| Crystal | System | Method | Remark | (+1/0) charge transition level above the VBM of 4H-SiC [eV] | (0/-1) charge transition level above the VBM of 4H-SiC [eV] |
|---|---|---|---|---|---|
| V_O+N near the SiO2/4H-SiC polar-face interfaces | a-SiO2, 0.7 Å from interface 2 with the C-terminated (000-1) face of 4H-SiC | TASK | one site in one model; the same calculation in HSE06 missed its lab check | 0.26 | 1.68 |